DFT results

| crystal | space group | case | method | remark | result |
|---|---|---|---|---|---|
| amorphous SiO2 bearing 4.1 OH groups per square nanometer | - | O atom (in BHO; bonded to H and B; accepting an H bond from O, donating an H bond to O) of the adsorbed product of the step O-H* + O-B(OH)2* → (O)2B(OH)* + H2O (earlier: BCl3 binds at O-H and loses Cl as HCl, then H2O replaces the grafted group's Cl with OH, releasing HCl (twice)), areal coverage of 0.69 per square nanometer | r2SCAN ΔSCF on r2SCAN+rVV10 geometries | not checked against measurements; one small patch, and a learned potential made the glass; the surface is metastable, as it has a lower form; the product may have lower forms | shift in O 1s core ionisation energy relative to oxygen attached to 2 H in H2O gas -1.05 eV; O 1s BE shift, initial-state part (reference: O bonded to 2 H in gas-phase H2O) 0.86 eV; final-state component ΔE_final of the O 1s shift from O bonded to 2 H in H2O gas -1.91 eV |
| a-La2O3/a-HfO2 stack | - | O atom (bonded to 3 La at 2.29 to 2.57 Å; 2.2 Å from the defect's centre; 5.2 Å into the amorphous La2O3 from the interface) at an O vacancy (charge +2; 3.5 Å into the amorphous La2O3 from the interface) in a stack | PBEsol ΔSCF on HSE06 geometries | atoms' shifts narrowly missed their lab check; one small model of the interface; includes a wider rearrangement of the stack | O 1s CLS vs. the same atom with the defect absent 0.18 eV; initial-state component of the O 1s CLS vs. the same atom in the defect-free cell 0.26 eV; O 1s chemical shift due to final-state effects, relative to the same atom in the defect-free system -0.08 eV |
| amorphous In-Ga-Zn-O (In:Ga:Zn = 1:4:1) | - | O atom (neighbours Ga at 1.92 Å (which has 6 O), Ga at 2.04 Å (5 O), In at 2.12 Å (6 O), In at 2.28 Å (6 O)), defect-free, melt-quenched sample 8 | LAK ΔSCF on r2SCAN geometries | not checked against measurements; a learned potential made the glass | O 1s XPS binding energy shift vs. the mean over O atoms in the defect-free film -0.31 eV |
| amorphous indium gallium oxide with an atomic In:Ga ratio of 1:5 | - | O atom (of a hydroxyl; neighbours Ga at 1.99 Å (which has 5 O), Ga at 1.99 Å (4 O), Ga at 2.03 Å (5 O); H at 0.998 Å; 1.0 Å from the defect) at an O vacancy with two H 4.2 and 7.2 Å away (charge +2; as one H on metal and a hydroxyl; the missing O was bonded to 3 Ga; the metals nearest to the vacant site are Ga at 1.9 Å, Ga at 2.2 Å, Ga at 2.3 Å, Ga at 3.0 Å and Ga at 3.0 Å) | HSE06 ΔSCF on r2SCAN geometries | a learned potential made the glass; without the cell's charged background, about 0.2 eV higher per unit of positive charge | O 1s XPS binding energy shift vs. the mean over O atoms in the defect-free film 2.07 eV |
| amorphous Al2O3 on the (-201) surface of β-Ga2O3 | - | O atom (bonded to 3 Al at 1.80 to 1.88 Å; 2.7 Å from the defect's centre; 1.4 Å into the amorphous Al2O3 from the interface) at an O vacancy with added 2 F (charge 0; 0.9 Å into the amorphous Al2O3 from the interface) in a stack | r2SCAN ΔSCF on HSE06 geometries | atoms' shifts narrowly missed their lab check; one small model of the interface; the glass has partly ordered; includes this model's interface dipole | O 1s core-level shift relative to the mean line in defect-free β-Ga2O3 -0.23 eV |
| ordered Hf0.5Zr0.5O2 | Pc | defect pair of N incorporated on the O sublattice and Sr incorporated on the Hf sublattice (NO–SrHf), polar orthorhombic phase, Hf and Zr in alternate (001) planes, charge +1, on the O site with 2 Hf at 2.04 to 2.13 Å and 1 Zr at 2.17 Å, atom: O with 1 N at 1.46 Å, 1 Hf at 2.10 Å, 1 Zr at 2.31 Å and 1 Sr at 2.49 Å, 1.5 Å from the defect | PBEsol ΔSCF on r2SCAN geometries | such values missed their lab check | O 1s core-level shift relative to the same site in the perfect crystal 2.34 eV; ΔEB(O 1s) relative to the perfect-crystal O site average 2.12 eV |
| alpha-aluminium oxide | R-3c | Co in an interstitial position (Co(i)), charge -1, atom: O with 3 Al at 1.84 to 1.90 Å and 1 Co at 1.85 Å, 1.9 Å from the defect | PBEsol ΔSCF on r2SCAN geometries | such values missed their lab check | O 1s core-level binding energy shift from the defect-free crystal -1.04 eV |
| a-HfO2 on monolayer WSe2 | - | O atom (bonded to 3 Hf at 2.04 to 2.16 Å; 3.1 Å from the defect's centre; 6.1 Å into the amorphous HfO2 from the other interface) at an O vacancy (charge 0; 6.4 Å into the amorphous HfO2 from the interface) in a stack | PBEsol ΔSCF on HSE06+D3(BJ) geometries | atoms' shifts narrowly missed their lab check; one small model of the interface | ΔBE(O 1s) vs. the interior mean of defect-free amorphous HfO2 -0.04 eV; initial-state part of ΔEB(O 1s) w.r.t. the mean EB of interior sites in amorphous HfO2 with the defect absent -0.05 eV; final-state relaxation component of the oxygen 1s photoemission shift from the average line inside the amorphous HfO2 before the defect is introduced 0.01 eV |